With GGA-PBEsol, we obtain for SrMg4 in I4/m a D(E) averaged from about 0.2 eV below to about 0.2 eV above E_F of 0.496 states/eV per atom, a polarization-averaged intraband plasma energy of 4.797 eV, an ω_p (basal plane) of 4.947 eV, an ω_p ∥ c of 4.481 eV, a direction-averaged resistivity scaling figure of merit (ρ_0λ) of 15.95 10⁻¹⁶ Ω m² and a ρλ perpendicular to the c-axis of 15.19 10⁻¹⁶ Ω m².
With r²SCAN, we obtain for CuAl2-type In2Cu in I4/mcm (+4.5% shear strain between [001] and [100]) a D(E) averaged from about 0.2 eV below to about 0.2 eV above E_F of 0.351 states/eV per atom, a strain energy of 2.365 meV atom⁻¹ and a stress in shear of 1.053 GPa.